r²SCAN+U predicts that Bi₇ScMo₆O₃₀ (R3̄, #148) has a theoretical E_gap of 3.1 eV. HSEsol predicts that OsGaAl (Fdd2, #43) has a theoretical E_gap of 1.2 eV. HSE predicts that RbTlCdTe₃ (Cc, #9) has a theoretical E_gap of 1.4 eV. r²SCAN+rVV10 gives Tl3InTeSe3 (Cm) a theoretical E_gap of 0.3 eV. DD-r²SCANH with spin-orbit coupling gives K₂Mg₃Te₄ (C222, #21) a theoretical E_gap of 3.6 eV. HSE gives Zn₄Ta₂O₉ (P3̄c1, #165) a theoretical E_gap of 4.8 eV. r²SCANh predicts that BaZr2Ti4O13 (C2/m) has a theoretical E_gap of 4.0 eV. HSE gives GaAl3As4 (Pmn21) a theoretical E_gap of 2.0 eV. As measured, Ga0.25Al0.75As (alloy, F-43m) has a band gap of 2.0 eV (300 K, indirect, Schottky barrier photoresponse). r²SCAN predicts that Ti₂InP (P6₃/mmc, #194) has a theoretical E_gap of 0.0 eV. HSE predicts that BaB₂N₂F₂ (P3̄, #147) has a theoretical E_gap of 5.7 eV. HSE gives Rb2CdGe (Cmcm) a theoretical E_gap of 0.5 eV. r²SCAN+U gives WMoO6 (P21/c) a theoretical E_gap of 2.1 eV. DD-RSH-CAM with spin-orbit coupling predicts that silicon ditelluride (SiTe₂) (I4̄2d, #122) has a theoretical E_gap of 1.7 eV. HSE predicts that KInSb₃P (P2₁/m, #11) has a theoretical E_gap of 0.9 eV. r²SCAN predicts that TiWO₅ (P2₁/c, #14) has a theoretical E_gap of 2.8 eV. HSE predicts that ordered Cs₀.₈₇₅Li₀.₁₂₅Pb (C2/c, #15) has a theoretical E_gap of 0.8 eV.